| crystal | space group | method | formation energy per atom [eV atom⁻¹] |
|---|---|---|---|
| AgCuHgSiSe4 | I-4 | DFT-HSE06 | -0.4 |
| Rb3ClBr2 | P-3m1 | DFT-HSE06 | -2.0 |